First-principles data

According to HSE06, K2NiF6 (Fm-3m) has a calculated band gap of 4.59 eV.
At the r2SCAN level, YRh₂Al₃ (P6/mmm) shows a density of 6.10 g/cm³, a cohesive energy of 5.26 eV/atom and a states at Fermi level of 0.545 per eV per atom.